When a surface Mo atom (bonded to 10 Mo, and to N and Al of the adsorbate; 0.1 Å above the adsorbate-free surface's top heavy atom; one of 3 alike) beside intact adsorbed Al(NMe2)3 on adsorbate-free Mo(110) (adsorbate coverage of 0.89 per nm²) is calculated with r2SCAN+rVV10, the shortest bond length Mo-Mo is 2.70 Å, the longest bond length Mo-Mo is 3.24 Å, the bond length Mo-N (to the adsorbate) is 2.39 Å and the bond length Mo-Al (to the adsorbate) is 2.74 Å.
We ran r2SCAN on HSE06 geometries on a substitutional cobalt impurity at the aluminum site (CoAl) in w-AlN (charge -2, spin 1, about C1 symmetry, nucleus: Co with 4 N at 2.06 to 2.14 Å, part of the defect and with the most spin) (remark: not checked against measurements) and found that its quadrupole coupling eQVzz/h of ⁵⁹Co is 23.3 MHz.
We ran PBE0-D3(BJ)/SMD//B3LYP-D4 on Si-O scission of Si(CH2OH)(OH)2-OSiH3 by HF2⁻ in water, modelling a low-k film or a silane-derived monolayer (3 additional explicit H₂O, etchant at 1 mol L⁻¹, associative reaction path) (remark: this method missed its lab check) and found that its Gibbs energy barrier at 25 °C (largest rise from the reactants or any minimum reached first) is 45.7 kJ/mol and its log10 of the Eyring rate per bond in s⁻¹ (25 °C, 1 mol/L of etchant) is 4.8.
When the elementary step SiH2Cl2* → SiHCl2* + H* on the Si termination of TaSi2(10-12) at 17.7 nm⁻² Ta precoverage (cell cross-section 1.53 nm^2) is calculated with harmonic transition-state theory on rev-vdW-DF2 (remark: this method missed its lab check on clean surfaces' barriers; the layer has a lower arrangement that the search missed; the barrier may be far too high, as the path may not begin at the reactant's lowest pose; the saddle is mainly another motion than the bond's breaking; further bonds break past the saddle), the log10 of the reaction probability per collision from the gas (300 °C) is 0.0.
When the fluorine-fluorine pair (FO–FO) in theta-Al2O3 (charge -1, spin 1/2, on the O site with 3 Al at a mean 1.83 Å and the O site with 3 Al at a mean 1.79 Å, about C1 symmetry, nucleus: O with 3 Al at 1.75 to 1.90 Å, 3.06 Å from the atom with the most spin) is calculated with DD-PBE0 on HSE06 geometries, the isotropic ¹⁷O hyperfine coupling a is -40.5 MHz, the axial ¹⁷O hyperfine coupling b (A∥ = a + 2b) is -4.94 MHz, the quadrupole coupling eQVzz/h of ¹⁷O is 2.74 MHz and the net spin on the atom (in its Voronoi cell) is 0.039 electrons.
We ran optB88-vdW//rev-vdW-DF2 on atomic F on NbSi2(10-12), Si termination, precovered by 13.7 Si per nm² (cell cross-section 1.53 nm^2) (remark: the same calculation in rev-vdW-DF2 missed its lab check on clean surfaces; the surface itself rearranges; the layer has a lower arrangement that the search missed) and found that its adsorption energy (negative if bound) is -5.52 eV and its change in adsorption energy from the clean surface (positive if weaker) is -0.39 eV.
When Y at an W site in a-WSi2 (mean across local environments, one per site) is calculated with DFT (r2SCAN) (remark: a learned potential made the glass), the Bader charge of Y is 1.51 e, the Bader volume of Y is 13.5 Å³, the magnetic moment of Y is 0 μB and the distance from Y to its nearest atom is 2.71 Å.
When an O atom (bonded to 3 Ga at 1.81 to 2.11 Å) in amorphous InGaZnO_x (In/Ga/Zn molar ratio 2/3/1) (quenched, defect-free, sample ID 7) is calculated with r2SCAN with semicore states (remark: such values missed their lab check; a learned potential made the glass), the quadrupole coupling C_Q of ¹⁷O is 5.39 MHz.